Calculated properties

We ran r²SCAN+rVV10 on a neutral N vacancy in CaBiN in Pccm and found that its change in net magnetic moment per vacancy is 0.00 Bohr magnetons. We ran r²SCAN+rVV10 on the point defect V_{Sb} (q = 0) in Ag3SbTe4 in C2/m and found that its change in net magnetic moment per vacancy is 0.00 Bohr magnetons.